When F substituting for O (site 2 of 4) in MgAl2O4 [R3m] (1 in 16) is calculated with DFT (PBE), the substitution energy E_sub is 2.63 eV.

When an Ag_Na center in H2 Na1 O2 Rb1 [Pm] (1 of 6 replaced) is calculated with DFT (PBEsol), the substitution energy E_sub is 1.89 eV.